Simulation summary

When a surface Zn atom (bonded to 3 O, and to I of the adsorbate; 0.8 Å below the adsorbate-free surface's top heavy atom) beside reacted SiH2I2 (split into SiH2 (on O), I (on Zn) and I (on In)) on amorphous InGaZnO4 with 6.9 OH groups/nm² (coverage 0.86 per nm²) is calculated with r2SCAN+rVV10 (remark: one small patch, and a learned potential made the glass; the surface is metastable, as it has a lower form; other products may be lower), the shortest bond length Zn-O is 1.95 Å, the longest bond length Zn-O is 2.03 Å and the bond length Zn-I (to the adsorbate) is 2.52 Å.